Computed values

- TiZr2N (Immm): MACE-MPA-0 (machine-learned potential) (remark: without LO-TO splitting) top optical phonon 513 cm-1
- Cr-Ni-Sn compound Cr2NiSn3 (Cmmm, orthorhombic): PET-OMat-S (machine-learned potential) (remark: without LO-TO splitting) top optical phonon 255 cm-1
- C17H22B10 (P-1, triclinic), under 1 GPa: r²SCAN+D3(BJ) (remark: without LO-TO splitting) top optical phonon 3233 cm-1
- strontium aluminum oxide Sr2Al2O5 (Immm, orthorhombic): MACE-MPA-0 (machine-learned potential) (remark: without LO-TO splitting) top optical phonon 1012 cm-1
- Cu-In-Sn compound Cu3In2Sn3 (R-3m, rhombohedral): HISS (remark: doubtful: it relaxed to a cell whose proportions differ from the given one's by over 8%; without LO-TO splitting) top optical phonon 221 cm-1
- Zn2CdTe3 (Cmc21): Stillinger-Weber (force field) (remark: without LO-TO splitting) top optical phonon 273 cm-1
- Mo3NbAl2N2 (P3m1): PET-MAD-S 1.6 (machine-learned potential) (remark: without LO-TO splitting) top optical phonon 566 cm-1
- HgMg3S3Te (P3m1, trigonal): PET-MAD-S 1.6+D3(BJ) (machine-learned potential) (remark: without LO-TO splitting) top optical phonon 391 cm-1